At the TM level, BaSrLa2Al4O12 (I4/mmm) (remark: doubtful: it includes the strain energy of another functional's geometry) shows an energy of mixing from BaLaAl2O6 and SrLaAl2O6 in the P4/mmm structure of 3.199 meV/atom.